When the band of the Ta-Cl stretch of Cl bonded to Hf and Ta (mixed with the Ta-Cl stretch of Cl bonded to Ta; one mode per cell) at the reacting site after the step O-H* + TaCl5 → O-TaCl4* + HCl on hydroxylated ($\bar{1}$11)-oriented monoclinic HfO$_{2}$ surface with 2.3 × 10¹⁴ terminal and 2.3 × 10¹⁴ bridging OH per cm² (1.3 nm² cell) is calculated with r²SCAN+rVV10 (remark: the product may have lower forms; less sure, as it couples to atoms that were held), the share of the named motion in the band is 48 %. When the reaction Si-O + H2 → Si-H + H-O of one molecule with one Si-O bond in low-density amorphous SiO$_{2}$ network (at one 1.61 Å bond picked as typical, with the attacked Si bonded to 4 O, and the leaving O to 2 Si at an angle of 125° to the bond) is calculated with rev-vdW-DF2 on r²SCAN+rVV10 geometries (remark: not checked against measurements; the glass is a bond-switching model), the energy of the molecule beside the bond before it reacts (relative to the free gas and the empty glass) is -0.03 eV. We ran rev-vdW-DF2 on Al(CH$_{3}$)$_{2}$Cl on the CH$_{3}$-modified RuAl(100) slab (aluminum termination, initial CH$_{3}$ surface density 6.5 per nm²) (1.07 nm² cell) (remark: a rough estimate, and no saddle) and found that its energy to press the molecule through the layer, relative to the gas is 0.30 eV. When W incorporated on the Al sublattice (WAl) in corundum (aluminum oxide) (net spin 3 μB at charge 0 and 2 μB at charge -1) is calculated with HSE06 (remark: a lower electronic state was found; a lower state was found; such energies were too low in their lab check), the vertical photoionization energy (electron release from charge -1) is 2.42 eV and the vertical emission energy if radiative (hole capture at charge -1) is 5.69 eV. When the recoil ejection of SiCl from the surface of Si$_{0.5}$Ge$_{0.5}$(100)-(2×1) with one H on each dimer atom, then H replaced by Cl at 3.3 per nm² (kick along the outward normal to the group SiCl as a whole, which has 2 Si-Si and 1 Si-Ge bonds to the surface and whose Si lies 2.00 Å below the highest atom, 1.22 nm² cell at 0 K, one trajectory after a recoil of 9.558 eV) is calculated with r²SCAN molecular dynamics, the largest displacement in the slab (as the SiCl comes clear) is 0.96 Å. When AlP (space group F-43m) doped with Se to 1.5×10²¹ cm⁻³ (6.25% substitution of P) (periodic array of neutral dopants, at the undoped r2SCAN lattice, no spin-orbit coupling) is calculated with r2SCAN (remark: not checked against measurements), the dopant scattering potential for electrons (rms matrix element times cell volume, between states 1.15 Å⁻¹ apart and 0.00 eV from the band edge) is 65 eV Å³. We ran ωB97M-V/C-PCM//B3LYP-D4 on the aqueous cleavage of the Ga-O bond of GaCl2(H2O)-OGa(OH)2(H2O) (a cluster model of Ga2O3) by H3PO4 (3 further explicit waters, etchant at 1 mol/L, a path on which the metal first binds the new group) (remark: this method missed its lab check; a structure keeps a stray imaginary mode; includes the metal's uptake of water; the metal may hold too few waters; forms with a further bridge, which can be much lower, were left out) and found that its Gibbs energy of the intermediate relative to the separated reactants (with the bond whole and a new group other than water on the metal, 25 °C) is -36.8 kJ/mol. When the reaction Rh(EtCp)(chd)(g) + 17/2 H2(g) → Rh(s) + C6H6(g) + 7 CH4(g) (chd: 1,3-cyclohexadiene) is calculated with rev-vdW-DF2 (remark: this method missed its lab check, putting depositions too far uphill), the electronic reaction energy is -7.35 eV, the reaction free energy with each gas at 1 bar (200 °C) is -5.87 eV, the reaction free energy with each gas at 1 bar (300 °C) is -5.81 eV and the reaction free energy with each gas at 1 bar (400 °C) is -5.71 eV. We ran rev-vdW-DF2//r²SCAN+rVV10 on the ligand transfer F* + Al(C2H5)3 → C2H5* + AlF(C2H5)2, which hands C2H5 to a top Al atom (originally bonded to 4 F and 2 O) on amorphous AlOF (1.39 nm² cell) (remark: r2SCAN+rVV10 missed its lab check on barriers; a higher saddle may lie on the way; a lower path may exist; one site of one small amorphous model; the saddle may be that of another motion; the starting site has a lower form) and found that its activation barrier (from the adsorbed state) is 1.37 eV, its transition-state energy (relative to the separated reactants) is 0.29 eV and its reverse barrier (from the adsorbed products) is 1.43 eV. When indium(III) phosphide (P6$_{3}$mc) (wurtzite structure, in shear on (10-10) along [-12-10], other stresses relaxed) is calculated with r2SCAN, the strain normal to the plane (at 1.4% shear strain) is 0.0 %, the strain normal to the plane (at 3.5% shear strain) is 0.1 %, the strain normal to the plane (at 7% shear strain) is 0.4 %, the strain normal to the plane (at 10.5% shear strain) is 0.8 %, the strain normal to the plane (at 14% shear strain) is 1.4 % and the strain normal to the plane (at 17.5% shear strain) is 2.0 %. We ran r2SCAN on an In atom (with a share of the trapped electrons; neighbours O at 2.14, 2.23, 2.42 and 2.47 Å; nearest metal Zn at 2.71 Å; 4.24 Å from the defect) at interstitial H (charge -1; as a hydroxyl; nearest metals Ga at 2.4 Å, Zn at 2.5 Å, Ga at 2.8 Å, In at 2.8 Å and Zn at 3.0 Å) in a-InGaZnO (In:Ga:Zn = 1:4:1) (remark: not checked against measurements; a learned potential made the glass; metals trap two of the electrons, and in HSE06 such forms are almost never as stable as charge +1; without the cell's charged background, about 0.2 eV higher per unit of positive charge; with the core hole its sign may differ) and found that its initial-state In 1s binding-energy shift (relative to its element's mean in the defect-free film) is 0.01 eV and its initial-state In 1s binding-energy shift (relative to the same atom without the defect) is -0.28 eV. We ran ωB97M-V//ωB97X-D3(BJ) on the gas-phase ligand exchange Mo(CH2CHCH2)Cp(CO)2 + AlI3 → MoCpI(CO)2 + Al(CH2CHCH2)I2 (remark: not checked against measurements) and found that its reaction enthalpy at 298 K is 117.0 kJ/mol, its Gibbs energy of reaction at 100 °C and 1 bar is 100.7 kJ/mol, its Gibbs energy of reaction at 200 °C and 1 bar is 96.7 kJ/mol, its Gibbs energy of reaction at 300 °C and 1 bar is 92.8 kJ/mol and its Gibbs energy of reaction at 400 °C and 1 bar is 89.0 kJ/mol. We ran r2SCAN on the polar Pca2₁ phase of ZrO$_{2}$ with 12.5 cat.% Ti ((001) film at -2% biaxial strain, one quasi-random Zr28Ti4O64 cell, uniform polarization reversal through the tetragonal structure) (remark: not checked against measurements) and found that its switching barrier is 51.3 meV per formula unit, its energy of the reversed state relative to the start, with the dopants left in place is 3.2 meV per formula unit and its spontaneous polarization (half the charge switched along c) is 59.2 μC/cm². When MoF6 adsorbed on bare TiN(111), ending in Ti (coverage 1.08 per nm², intact) is calculated with r²SCAN+rVV10 (remark: the slab's magnetism is unchecked; the slab's magnetism is probably much exaggerated; at best metastable, as a reacted form is lower in r2SCAN+rVV10), the deformation energy of the surface is 0.11 eV, the deformation energy of the adsorbate is 2.71 eV, the interaction energy of the deformed adsorbate and surface is -7.36 eV and the nonlocal dispersion term of the adsorption energy is -0.29 eV. We ran LAK on r²SCAN geometries on an O atom (bonded to 4 Zn; 3.91 Å from the defect) at interstitial H (charge -1; as H on metal; nearest metals Ga at 1.5 Å, Zn at 2.8 Å, Zn at 2.9 Å, Ga at 3.1 Å and Ga at 3.2 Å) in a-Ga-Zn-O (cation ratio Ga:Zn = 1:1) (remark: such values missed their lab check; a learned potential made the glass; usually not the lowest form at this charge) and found that its quadrupole coupling C_Q of ¹⁷O is 2.26 MHz. When the reaction Ru(Me-amd)2(CO)2* → Ru(CH3NC(CH3)NCH2)(Me-amd)(CO)2* + H* on Ru(0001) precovered with 1.3 Me-amd per nm² (1.59 nm² cell, Me-amd: N,N'-dimethylacetamidinate) is calculated with harmonic transition-state theory on r²SCAN+rVV10//rev-vdW-DF2 (remark: the same calculation in rev-vdW-DF2 missed its lab check on clean surfaces' barriers; the search may have missed a lower arrangement of the layer; may be too fast, as any rise to the separated fragments isn't counted), the log10 of the forward rate constant in s⁻¹ (200 °C) is 9.2, the log10 of the forward rate constant in s⁻¹ (300 °C) is 9.9, the log10 of the forward rate constant in s⁻¹ (400 °C) is 10.3 and the log10 of the reaction probability per collision from the gas (300 °C, if the layer doesn't block it) is 0.0.